Computed values

Compound, Symmetry, System, Theory, Remark, Result
freestanding monolayer h-BN with adsorbed SiCl₄, -, 0.74 intact molecules per nm², RPBE-D3//r2SCAN+rVV10, not checked against measurements, adsorption energy (negative if bound) -0.34 eV
amorphous Si₃N₄ surface with 4.3 NH₂ nm⁻² and 4.3 NH nm⁻², -, "reaction NH2* + HexSH → C6H13S* + NH3 (HexSH = hexanethiol), cell footprint 1.16 nm²", r2SCAN+rVV10, this method missed its lab check on barriers; a higher saddle may lie on the way; its edge-sharing tetrahedra may be unusually reactive; one patch of a glass that a learned potential made; the slab has a lower form, activation barrier (from the adsorbed state) 0.98 eV; transition-state energy (relative to the separated reactants) 0.12 eV
gaseous SbH2(tBu), -, name: (tert-butyl)dihydridoantimony, ωB97M-V//ωB97X-D3(BJ), the ion is at best metastable, Sb 5p share of the extra electron's orbital in the relaxed anion 47 %; H 1s share of the extra electron's orbital in the relaxed anion 20 %; C 2p share of the extra electron's orbital in the relaxed anion 17 %; C 2s share of the extra electron's orbital in the relaxed anion 4 %; share of the extra electron's orbital in the relaxed anion that lies outside the free atoms' occupied shells 8 %; root-mean-square radius of the extra electron's orbital in the relaxed anion 2.4 Å
F/Al(111) with 14.5 F atoms nm⁻² adsorbed on the originally clean surface, -, "reaction HF(g) → F(surface) + 1/2 H2(g), simulation cell with a 0.83 nm² cross-section parallel to the surface", r2SCAN+rVV10, "this method missed its lab check; a rebuilt layer, which a real surface needn't reach", mean reaction energy (from zero up to this coverage) -1.92 eV
indium gallium zinc oxide, R3m, "Y dopant on a Ga site (Y_Ga), modeled as ordered, uncharged defect", r2SCAN, -, on-site force constant of Y (softest direction) 19.2 eV/Å²; on-site force constant of Y (intermediate direction) 21.9 eV/Å²; on-site force constant of Y (stiffest direction) 21.9 eV/Å²
bare Pt(111), -, "reaction Mo(cht)(CO)3 → C10H7MoO3* + H* (by C-H scission; Mo(cht)(CO)3 = tricarbonyl(cycloheptatriene)molybdenum), 1.07 nm² cell", rev-vdW-DF2//r2SCAN+rVV10, r2SCAN+rVV10 missed its lab check on barriers; crowded by its periodic images; its electronic state is in doubt, transition-state energy (relative to the separated reactants) -2.39 eV
tantalum nitride, P-6m2, "isolated 0.76 nm thick (10-10) slab, 6-atomic-layer slab, asymmetrically terminated, topmost layer Ta, 300 K, J ∥ [0001]", PBEsol on rescaled r2SCAN geometries, not checked against measurements, ballistic conductance per width 4.22 G₀/nm; ballistic conductance per cross-sectional area 0.431 ×10¹⁵ S/m²; ratio to the bulk's ballistic conductance per area 13.5; ratio to the bulk's conductivity (at the same constant relaxation time) 14.3
As-substituted 3C-SiC (F-43m) at a doping level of 1.5×10²¹ atoms/cm³ (3.12% of C lattice positions), -, "periodically repeated neutral dopants, lattice constants fixed at the undoped r2SCAN values, no SOC", HSE06 on r2SCAN geometries, this method missed its lab check; the Fermi level is uncertain, Fermi level above the valence band edge 2.605 eV
zinc-blende Ge₀.₅Si₀.₅, F-43m, "W dopant on a Si site (W_Si), ordered structure, neutral charge state, 2 unpaired electrons, defect concentration 1×10²⁰ cm⁻³", PBEsol (partly with r2SCAN force constants) + T-matrix and Boltzmann transport, "the same calculation in r2SCAN missed its lab check; leaves out scattering by the defect's spin or reorientation; from a small supercell, whose images affect the defect strongly; the real, disordered material conducts heat much less well", mean phonon-defect scattering rate (0.5 THz) 0.093 ns⁻¹; mean phonon-defect scattering rate (1 THz) 2.4 ns⁻¹; mean phonon-defect scattering rate (1.5 THz) 83 ns⁻¹; mean phonon-defect scattering rate (2 THz) 110 ns⁻¹; mean phonon-defect scattering rate (3 THz) 91 ns⁻¹; mean phonon-defect scattering rate (4 THz) 76 ns⁻¹
BCl* → B* + Cl* on Co(0001), -, -, rev-vdW-DF2, not checked against measurements, reaction energy (each species adsorbed separately) 0.21 eV
Mo(CO)2 adsorbed on Si-terminated hexagonal MoSi2(10-11), -, -, rev-vdW-DF2, the surface itself rearranges, shortest bond from adsorbate Mo to surface Si 2.40 Å; shortest bond from adsorbate Mo to surface Mo 2.69 Å; Mo-C bond length within the adsorbate 2.01 Å; longest C-O bond length within the adsorbate 1.17 Å
HF-induced splitting of In(OH)₂(H₂O)-PH₂ (InP model cluster) at its In–P bond under aqueous conditions, -, "extra explicit waters: 3, etchant: 1 M, path: new group binds to the metal first", r2SCAN-D4/SMD//B3LYP-D4, this method missed its lab check; includes the metal's uptake of water; the metal may hold too few waters, "Gibbs energy of the reactant complex relative to the separated reactants (25 °C) -30.2 kJ/mol; Gibbs energy of the first transition state relative to the separated reactants (H transfer, 25 °C) 34.6 kJ/mol; Gibbs energy of the first intermediate relative to the separated reactants (with the bond whole and no new group other than water on the metal, 25 °C) 0.6 kJ/mol; Gibbs energy of the second intermediate relative to the separated reactants (with the bond whole and a new group other than water on the metal, 25 °C) -10.2 kJ/mol; Gibbs energy of the third transition state relative to the separated reactants (In-P breaks, 25 °C) 3.8 kJ/mol; Gibbs energy of the product complex relative to the separated reactants (25 °C) -1.2 kJ/mol"
wurtzite BeO, P63mc, "interstitial H next to interstitial H, charge 0, atom: Be with 1 H at 1.61 Å and 4 O at 1.62 to 1.72 Å, 1.6 Å from the defect", r2SCAN, -, Bader charge of Be (ground state) 1.73 e; change in the Bader charge of Be (from the perfect crystal) 0.01 e
"bare NiSi(010), in the setting Pnma, whose b is the shortest axis", -, "O atom (bonded to O, and to Si of the surface; one of 2 alike) of intact adsorbed O3, coverage 0.89 per nm²", RPBE ΔSCF on r2SCAN+rVV10 geometries, "its lab check passed, but had no case like this; the thin slab distorts; the surface is metastable, as it has a lower form; at best metastable, as a reacted form is lower", "core-level O 1s binding energy (from the Fermi level, calibrated to one measured line) 531.27 eV"
one N atom replacing one O atom in amorphous Ga-Zn oxide (Ga:Zn atomic ratio 5:1), -, "charge +1, as N bonded to an O, with O bonded to Ga at 1.87 Å, Ga at 2.14 Å, and N bonded to Ga at 1.89 Å, Ga at 2.02 Å, Ga at 2.10 Å", r2SCAN, a learned potential made the glass, "O-N bond length 1.522 Å; highest harmonic wavenumber of the defect's atoms, with the host held 788 cm-1; Bader charge of that O -0.91 e; Bader charge of that N -0.95 e"
"β-Ga₂O₃(100) slab in vacuum (6 cation layers, bulk space group C2/m)", -, "indices based on a 12.2 × 3.0 × 5.8 Å unit cell, 2×1 supercell, coverage of 2 H₂O per 35 Å² on each side", LDA on r2SCAN+rVV10 geometries, not checked against measurements, energy relative to the bulk β (C2/m) phase and free H2O at 0 K -27.9 meV per cation